r2SCAN ΔSCF on r2SCAN+rVV10 geometries gives a surface Hf atom (bonded to 6 O, and to F of the adsorbate; 1.3 Å below the adsorbate-free surface's top heavy atom) beside reacted HF (split into F (on Hf) and H (on O)) on bare monoclinic-phase HfO2 (-111) substrate (coverage 0.76 per nm²) (remark: its lab check passed, but had no case like this; other products may be lower; less sure for a transition metal in a compound) a Hf 4f7/2 core-level shift with respect to the substrate line of -0.04 eV, a Hf 4f7/2 CLS in the initial-state approximation, relative to the substrate peak of -0.27 eV and a core-hole screening contribution to the Hf 4f7/2 BE shift relative to the substrate signal of 0.23 eV.